Computed values

KIn4I5 (I4/m) was studied in DFT (PBEsol), where its elastic Debye temperature equals 116.1 K.
CaMgPCl (R-3m) was studied in rVV10, where its elastic Debye temperature equals 358.4 K.
Within DFT (PBEsol), MgCd2Zn2Te5 (magnesium cadmium zinc telluride) (R3m) is found to have an elastic Debye temperature of 181.5 K.
Cs4HFBr2 (P2/m) was studied in SevenNet-0 (machine-learned potential), where its elastic Debye temperature equals 131.1 K.
Na3AgAu2F6 (C2/m) was studied in DFT (r2SCAN), where its elastic Debye temperature equals 180.0 K.
ScNiGa intermetallic (P6_3/mmc) was studied in DFT (PBEsol), where its elastic Debye temperature equals 402.7 K.
Within DFT (PBEsol), SrPbCl4 (strontium lead chloride) (P4/mmm) is found to have an elastic Debye temperature of 196.5 K.
LuOF (Pnma) was studied in DFT (PBEsol), where its elastic Debye temperature equals 354.1 K.